First-principles data

formula & system & functional & total spin-up minus spin-down population of the Al atoms [electrons] & total spin-up minus spin-down population of the B atoms [electrons] & total spin-up minus spin-down population of the Mg atoms [electrons] & total spin-up minus spin-down population of the N atoms [electrons] \\
\hline
wurtzite AlN & B–Mg defect pair (B_{Al}–Mg_{Al}), Q = 0, S = 1/2, point group ~Cs & HSE06 & 0.01 & 0.00 & 0.00 & 0.99 \\